Simulation summary

compound & space group & system & method & remark & result \\
\hline
BiRu$_2$O$_6$ & P$\bar{3}$1m & neutral ruthenium vacancy, 27-atom cell, from the pure elements & HSE06 & doubtful: it includes the strain energy of another functional's geometry & energy of formation 3.55 eV \\
Ni$_2$CoV$_2$Si$_4$ & I4mm & - & r²SCAN & - & lowest zone-center optical phonon frequency (negative if imaginary) 128.3 cm^-1 \\
Sc4Ir2In & R-3m & neutral In vacancy, 49-atom cell, from the pure elements & HSE06 & doubtful: it includes the strain energy of another functional's geometry & energy of formation 1.86 eV \\
Zr$_8$CN$_7$ & P4/mmm & neutral nitrogen vacancy (site 1 of 4), 32-atom cell, from the pure elements & SevenNet-0 (machine-learned potential) & - & energy of formation 3.22 eV \\
Sr3Sn4Sb & I4/mcm & - & HISS & - & density of electronic states g(E) within roughly 0.4 eV on either side of the Fermi level 0.408 states/eV per atom \\
La$_5$BaSb$_6$ & C2/m & substitutional potassium impurity at the lanthanum site (site 3 of 3), 1 in 15 & HSE06 & - & substitution energy E$_{sub}$ 4.20 eV \\
InHf$_5$(110) surface & P4/mmm & 8.8 Å film & r²SCAN & - & nearest-neighbor distance averaged over all atoms 3.008 angstrom; film thickness t from the outermost nuclear positions 6.806 angstrom; shortest interatomic distance d$_{min}$ 2.978 angstrom \\
MoVS3Se & Pm & sheet, 1 layer & HISS & - & density of electronic states g(E) within roughly 0.2 eV on either side of the Fermi level 0.263 states/eV per atom \\